Calculated properties

At the r²SCAN+rVV10 level, Ti3CoPt2Ge3 in R32 (remark: doubtful: a missing or small moment may come from starting with too little spin, or none) shows a mixing enthalpy with respect to P$\bar{6}$m2 TiPtGe and P$\bar{6}$m2 TiCoGe of -2.759 meV/atom.